First-principles data

According to r²SCAN+D3(BJ), neutral V_{Bi} in demicheleite-(I) (bismuth sulfide iodide) (24-atom cell, from the pure elements) has a formation energy of 3.31 eV. At the DFT-r2SCAN level, a neutral Na vacancy (site 1 of 2) in NaMoO2 [P-1] (32-atom cell, from the pure elements) shows a formation energy of 1.06 eV. At the DFT-HSE06 level, a neutral Mo-on-Ni antisite in double perovskite Ba2MoNiO6 [Fm-3m] (40-atom cell, from the pure elements) (remark: not the ground state; doubtful: it includes the strain energy of another functional's geometry) shows a formation energy of 0.07 eV. According to DFT-PBEsol, neutral V_{Pd} (site 1 of 5) in MnPd₁₄Ag [No. 123] (32-atom cell, from the pure elements) has a formation energy of 1.51 eV.